First-principles data

According to r2SCAN, N diffusion along the Σ13 (431)[-111] STGB in bcc Mo (remark: this method missed its lab check) has a segregation energy relative to the most stable site in bulk Mo (negative = favourable) of -1.66 eV.